Calculated properties

Crystal & Symmetry & Functional & Result & experiment \\
\hline
CsAgO & No. 139 & DFT-r2SCAN & mass density 5.23 g/cm3; energy relative to competing phases -71 meV/atom; atomisation energy per atom 3.00 eV per atom & CsAgO (KAgO type, I-4): density = 5.1 g/cm³ (directly measured density) \\
lithium & No. 191 & DFT-PBE & mass density 0.57 g/cm3; atomisation energy per atom 1.60 eV per atom; density of states at the Fermi energy 0.46 per eV per atom & Li (Im-3m): cohesive energy = 1.61 eV per atom (298 K); Li (bcc, Im-3m): density = 0.53 g/cm³ (298 K) \\